Calculated properties

r²SCAN + spin-orbit coupling predicts that Ti6CrGa5 (Immm, orthorhombic) has a total spin magnetisation (μ₀M_spin) of 0.10 T. r²SCAN + spin-orbit coupling predicts that TiMnFeSi (F-43m, cubic) has a total spin magnetisation (μ₀M_spin) of 0.25 T.